First-principles data

Formula	Symmetry	System	Method	Remark	Result
TaNb3As2P2	Cm	-2.4% biaxial strain in the (001) plane	HSE03+SOC	-	energy relative to the unstrained cell 19.05 meV/atom; mean in-plane stress, positive in tension -8.194 GPa
HfRuI6	P-31m	(0001) in-plane biaxial strain of -0.75%	rVV10	-	energy relative to the unstrained cell 0.414 meV/atom; mean in-plane stress, positive in tension -0.251 GPa
Sc2InAlN4	R-3m	(0001) in-plane biaxial strain of -1.5%	r2SCAN	-	energy relative to the unstrained cell 8.474 meV/atom; mean in-plane stress, positive in tension -8.111 GPa
Ca2AgO6I	R3	uniaxial strain ∥ [1-100]: +3%	PBEsol	-	energy relative to the unstrained cell 3.793 meV/atom; uniaxial stress, positive in tension 2.879 GPa
Si7C	P-4m2	-1.6% biaxial strain in the (110) plane	LAK	-	energy relative to the unstrained cell 6.643 meV/atom; mean in-plane stress, positive in tension -3.807 GPa
digallium pentatelluride (Ga2Te5)	I4/m	strained +1.2% in shear between [001] and [110]	LDA	-	energy relative to the unstrained cell 0.251 meV/atom; shear stress 0.222 GPa
TaPt	Cmcm	(010) in-plane biaxial strain of -3%	PET-OMAD-S (machine-learned potential)	-	energy relative to the unstrained cell 37.13 meV/atom; mean in-plane stress, positive in tension -12.80 GPa
C54 titanium disilicide	Fddd	(010) in-plane biaxial strain of +2%	MACE-MPA-0 (machine-learned potential)	-	energy relative to the unstrained cell 12.47 meV/atom; mean in-plane stress, positive in tension 6.780 GPa
cubic titanium trialuminide	-	(001) in-plane biaxial strain of -0.5%	PET-MAD-S 1.6 (machine-learned potential)	-	energy relative to the unstrained cell 0.525 meV/atom; mean in-plane stress, positive in tension -1.020 GPa
Ga3BP4	R3m	uniaxial strain ∥ [0001]: +2%	PET-MAD-S 1.6 (machine-learned potential)	-	energy relative to the unstrained cell 4.551 meV/atom; uniaxial stress, positive in tension 4.038 GPa
BaLaNO	R3m	(10-10) in-plane biaxial strain of +1.5%	PBEsol+D4	-	energy relative to the unstrained cell 2.093 meV/atom; mean in-plane stress, positive in tension 1.671 GPa
indium(II) telluride (InTe)	R-3m	(0001) in-plane biaxial strain of -2.4%	r2SCAN+D3(BJ)	-	energy relative to the unstrained cell 9.126 meV/atom; mean in-plane stress, positive in tension -1.738 GPa
K2HgSnSe4	I-42m	+3% biaxial strain in the (001) plane	SG4	-	energy relative to the unstrained cell 6.379 meV/atom; mean in-plane stress, positive in tension 1.177 GPa
PbCdSn2Se4	Pmmm	strained +1.12% in shear between [100] and [010]	sX-LDA	-	energy relative to the unstrained cell 0.135 meV/atom; shear stress 0.207 GPa
CuPt-ordered Ga2PAs	R3m	+1% biaxial strain in (0001), no Poisson relaxation	GFN1-xTB (tight binding)	-	energy relative to the unstrained cell 2.090 meV/atom; mean in-plane stress, positive in tension 1.437 GPa
Zn2Ga3AlO8	R-3m	+3% biaxial strain in the (0001) plane	r2SCAN	doubtful: two programs disagree under PBEsol	energy relative to the unstrained cell 22.33 meV/atom
strontium hexafluorogermanate (SrGeF6)	Fm-3m	(111) in-plane biaxial strain of -2.4%	r2SCAN+SOC	-	energy relative to the unstrained cell 2.317 meV/atom; mean in-plane stress, positive in tension -0.830 GPa
hexagonal indium mononitride	-	strained +5.4% in shear between [1-100] and [11-20]	PET-OMAD-S+D3(BJ) (machine-learned potential)	-	energy relative to the unstrained cell 6.621 meV/atom; shear stress 2.636 GPa
titanium triselenide (TiSe3)	P2_1/m	strained +3.6% in shear between [010] and [100]	r2SCAN+rVV10	-	energy relative to the unstrained cell 2.328 meV/atom; shear stress 0.956 GPa
Ga3AlN4	P-43m	uniaxial strain ∥ [001]: -0.8%	GFN1-xTB (tight binding)	-	energy relative to the unstrained cell 0.250 meV/atom; uniaxial stress, positive in tension -0.760 GPa
Li7TaO6	R3	(0001) in-plane biaxial strain of -2.4%	PBEsol	-	energy relative to the unstrained cell 6.285 meV/atom; mean in-plane stress, positive in tension -4.752 GPa
Ni3InSn2	P6/mmm	+3% biaxial strain in (0001), no Poisson relaxation	PET-OMat-S (machine-learned potential)	-	energy relative to the unstrained cell 23.05 meV/atom; mean in-plane stress, positive in tension 6.408 GPa
In4P2AsSb	P3m1	(0001) in-plane biaxial strain of -2%	vdW-DF2	-	energy relative to the unstrained cell 7.303 meV/atom; mean in-plane stress, positive in tension -1.860 GPa
Zr2PbGeS6Se2	Cm	(100) in-plane biaxial strain of +0.5%	r2SCAN+D3(BJ)	-	energy relative to the unstrained cell 0.309 meV/atom; mean in-plane stress, positive in tension 0.426 GPa
RbIn4I5	I4/m	(001) in-plane biaxial strain of +1.5%	r2SCAN	-	energy relative to the unstrained cell 2.182 meV/atom; mean in-plane stress, positive in tension 0.502 GPa
MgCd4Te5	I-4m2	-3% biaxial strain in (001), no Poisson relaxation	PBEsol	-	energy relative to the unstrained cell 17.73 meV/atom; mean in-plane stress, positive in tension -2.974 GPa
SrLi2GeS2Se2	C2	+2% biaxial strain in (001), no Poisson relaxation	rev-vdW-DF2	-	energy relative to the unstrained cell 5.391 meV/atom; mean in-plane stress, positive in tension 1.812 GPa
rock-salt CdS	Fm-3m	-1% uniaxial strain along [111]	r2SCAN	-	energy relative to the unstrained cell 0.737 meV/atom; uniaxial stress, positive in tension -0.957 GPa
SrMg2P2	P-3m1	+0.8% uniaxial strain along [0001]	PBEsol	-	energy relative to the unstrained cell 0.390 meV/atom; uniaxial stress, positive in tension 0.718 GPa
MgZn3O4	P-43m	uniaxial strain ∥ [001]: -1.5%	WC	-	energy relative to the unstrained cell 0.552 meV/atom; uniaxial stress, positive in tension -0.803 GPa
Sr2CuInO3S	P4/nmm	(001) in-plane biaxial strain of -0.8%	SevenNet-0 (machine-learned potential)	-	energy relative to the unstrained cell 0.972 meV/atom; mean in-plane stress, positive in tension -1.173 GPa
NaCuHgSnSe4	I-4	(110) in-plane biaxial strain of +1.2%	SevenNet-0 (machine-learned potential)	-	energy relative to the unstrained cell 1.307 meV/atom; mean in-plane stress, positive in tension 0.622 GPa